First-principles data

Task: estimate the r2SCAN ΔSCF on r2SCAN+rVV10 geometries result for a C atom (in C16H41HfN4; bonded to 2 H, N and C; C-N 1.47 Å, C-C 1.52 Å; one of 5 alike) of reacted Hf(NEt2)4 (turned into C16H41HfN4 (with H from the slab, on O)) on hydroxylated m-HfO2(-111) slab with 2.3 singly coordinated and 2.3 bridge-bonded OH groups per nm² of surface (adsorbed at an areal density of 0.57/nm²) (remark: not checked against measurements; other products may be lower).
Answer: core-level C 1s binding-energy shift (relative to C bonded to 2 H, N and C in gaseous Hf(NEt2)4, a mean over 8 such atoms) -0.43 eV, initial-state part of the C 1s shift (relative to C bonded to 2 H, N and C in gaseous Hf(NEt2)4, a mean over 8 such atoms) 0.26 eV and final-state (screening) part of the C 1s shift (relative to C bonded to 2 H, N and C in gaseous Hf(NEt2)4, a mean over 8 such atoms) -0.69 eV

Task: estimate the r2SCAN ΔSCF on r2SCAN+rVV10 geometries result for a C atom (in C6H16NSi; bonded to 2 H, N and C; one of 2 alike) of the adsorbed product of the step O-H* + SiMe3(NEt2) → O-SiMe2(NEt2)* + CH4 on (101) surface of α-cristobalite SiO2 with a single-silanol density of 4.9 nm⁻² (adsorbed at an areal density of 0.61/nm²) (remark: not checked against measurements; the product may have lower forms).
Answer: core-level C 1s binding-energy shift (relative to C bonded to 2 H, N and C in gaseous SiMe3(NEt2)) 0.03 eV